First-principles data

When beta-O (R-3m) (+1% biaxial strain in the (0001) plane) is calculated with rVV10, the maximum atom-resolved spin moment is 0.646 μ_B, the strain energy is 0.111 meV/atom and the average in-plane normal stress (+ tensile, − compressive) is 0.098 GPa.
We ran HSE12s on Ti2Fe2RhPdAl2 (P-4m2) and found that its calculated bandgap is 0.0 eV.
We ran DFT (LDA) on Hf2ZrSe4Te2 (P-3m1) (+1.5% biaxial strain in the (0001) plane) and found that its DOS near E_F (about ±0.2 eV) is 0.175 states/eV per atom.
When Ga2TeSe4 (I4/m) is calculated with AM05, the calculated bandgap is 1.5 eV.